DFT results

* wurtzite GaN, interstitial molybdenum, charge +2, spin 1, about Cs symmetry, nucleus: Ga with 4 N at 1.94 to 1.96 Å, 3.68 Å from the atom with the most spin, mean of 2 alike: HSE06 hybrid DFT (remark: the isotropic part lacks core polarization) principal ⁶⁹Ga hyperfine value (smallest in size) 27.0 MHz, principal ⁶⁹Ga hyperfine value (middle in size) 27.4 MHz, principal ⁶⁹Ga hyperfine value (largest in size) 32.4 MHz